When Ta2WC3 (C2/m) is calculated with PBE, the electronic DOS in a window of about ±0.4 eV centered on the Fermi energy is 0.357 states/eV per atom.